Simulation summary

When Hf8PTe7Se32 in C2/m, #12 is calculated with vdW-DF-cx, the formation energy is -0.6 eV/atom. We ran r²SCAN on La36W5SbO72 in P-1, #2 and found that its formation energy is -3.5 eV/atom. When Sc2ZrTi2N6 in Cmcm, #63 is calculated with r²SCAN, the formation energy is -1.9 eV/atom. When MnTi7Si8O28 in P1, #1 is calculated with r2SCAN+U, the formation energy is -3.1 eV/atom. We ran r²SCAN on Cu2MnSiTe4 in I-42m, #121 and found that its formation energy is -0.2 eV/atom. When CaZn in Cmcm, #63 is calculated with r²SCAN, the formation energy is -0.3 eV/atom. When Zr8O3N2 in R-3m, #166 is calculated with r²SCAN, the formation energy is -1.8 eV/atom. We ran r²SCAN on barium chromate(V) in R-3m, #166 and found that its formation energy is -2.7 eV/atom. We ran r²SCAN on barium cuprate in Cmcm, #63 and found that its formation energy is -1.9 eV/atom. We ran r²SCAN on lutetium in P63/mmc, #194 (spin-paired calculation) and found that its formation energy is 0.0 eV/atom. When V20Si4C7As in Cmm2, #35 is calculated with r²SCAN, the formation energy is -0.6 eV/atom. We ran r²SCAN on GdRhAl in Pnma, #62 and found that its formation energy is -0.9 eV/atom.